Computed values

crystal  system  method  remark  result
the gas-phase oxidative addition Ni(PF3)3 + HI → NiHI(PF3)3  -  transition-state theory with Eckart tunneling on ωB97M-V//ωB97X-D3(BJ)  this method missed its lab check on rates; in ωB97M-V at 300 °C it's limited by collisions, so only an upper bound; overstated, as the saddle lies below the reactants; may be far slower at low pressure  common logarithm of the limiting high-pressure reaction probability per collision at 100 °C 0.0; common logarithm of the limiting high-pressure reaction probability per collision at 200 °C 0.0; common logarithm of the limiting high-pressure reaction probability per collision at 300 °C -0.2; common logarithm of the limiting high-pressure reaction probability per collision at 400 °C -0.5
(0001) face of alpha-quartz SiO2 bearing 9.7 fluorine atoms per square nanometer  etch step (*O)2SiF2 + CF4(g) → (*O)SiF3 + *OCF3 (CF4 breaking the Si-O back bond), 1.44 nm² cell  RPBE//r2SCAN+rVV10  not checked against measurements  adsorption energy E_ads before reaction (negative = exothermic) 0.14 eV; ΔE_rxn from isolated reactants to product 2.81 eV; reaction energy E_rxn of product formation at the best site located, referenced to infinitely separated reactants 2.34 eV
Sr-doped tetragonal (P42/nmc) Hf0.5Zr0.5O2 with Sr on 3.12% of cation sites and compensating vacancies on 1.56% of O sites  clamped to the polar phase's (001) plane at 0% biaxial strain, in its own lowest orientation, one quasi-random Zr16Hf15SrO63 cell  r2SCAN+rVV10  the tetragonal cell is distorted, and is tetragonal only on average  mean Bader charge on Sr atoms 1.60 e; mean Bader charge on Hf atoms 2.73 e; mean Bader charge on Zr atoms 2.69 e; mean Bader charge on O atoms -1.36 e
gas-phase ion-pair formation e⁻ + BH2(SMe) → BH(SMe)⁺ + H⁻ + e⁻  -  CCSD(T)//ωB97X-D3(BJ)  not checked against measurements  thermodynamic energy threshold E_thr at 0 K 10.80 eV